First-principles data

Task: estimate the r²SCAN result for Sb substituting for Si at the coincidence interface of C54 TiSi2(001) with Ru(0001) (area per solute atom 0.79 nm², surface unit cell ratio 1:3, rotation angle 29.9°, Ru strain 2% and 1.4%, axis convention a < b < c) (remark: not checked against measurements; an idealized interface, with no sites tried inside the Ru; the conductor would break within itself first).
Answer: surface segregation energy of a substitutional solute from bulk TiSi2 onto the TiSi2 fracture surface (< 0 when bound) -1.62 eV

Q: What does r²SCAN give for Al substituting for Ti at the coincidence interface of C54 TiSi2(001) with Si-terminated 3C-SiC(111) (area per solute 0.59 nm², commensurate at 3:7 surface cells, twist angle of 10.7°, in-plane strains of 1.6% and 1% in SiC, lattice axes labelled a < b < c) (remark: not checked against measurements; an idealized interface, with no sites tried inside the SiC; includes a transfer of charge that parted faces wouldn't have)?
A: The surface segregation energy from a substitutional site in bulk TiSi2 to the SiC fracture surface (negative if favorable) is -1.86 eV.